compound & system & theory & remark & defect formation energy, q = +2 [eV] \\
\hline
amorphous indium gallium oxide (In:Ga = 1:1) with self-trapped holes forming a peroxide defect of charge +2 & within a few angstroms of one oxygen site at the valence band top, originally bonded to gallium at 1.85 Å and indium at 2.02 and 2.22 Å, Fermi level at the conduction band bottom, relative to the film without the defect & HSE06 & a learned potential made the glass; not checked against measurements, and a related check on crystals missed; one site in one model & 2.71 \\